DFT results

Li₂PdTe₂ (#164) | r2SCAN+rVV10 | enthalpy of formation -0.58 eV atom⁻¹
CsNaMn₂As₂ (#99) | r2SCAN+rVV10 | enthalpy of formation -0.65 eV atom⁻¹
Li2NiFeO4 (C2/c) | r2SCAN+U | enthalpy of formation -1.70 eV atom⁻¹
ordered Ga₀.₅Al₀.₅F₂ (#216) | DFT (PBE) | enthalpy of formation -2.79 eV atom⁻¹
PrCo₆B₃ (#155) | DFT (PBE) | enthalpy of formation -0.12 eV atom⁻¹
Sm₄N (#221) | r2SCAN meta-GGA | enthalpy of formation -0.54 eV atom⁻¹
TlAlSi₂Te₆ (#1) | HSEsol | enthalpy of formation -0.27 eV atom⁻¹
CoFe₃O₆ (#7) | r2SCAN+U | enthalpy of formation -1.54 eV atom⁻¹
NbSeCl₃ (#13) | DFT (PBE) | enthalpy of formation -1.18 eV atom⁻¹
Li₂ZnSi (#216) | r2SCAN meta-GGA | enthalpy of formation -0.29 eV atom⁻¹
CdCr₂O₅ (#2) | DFT (PBE) | enthalpy of formation -1.66 eV atom⁻¹
NaCoS₂ (#227) | r2SCAN meta-GGA | enthalpy of formation -0.78 eV atom⁻¹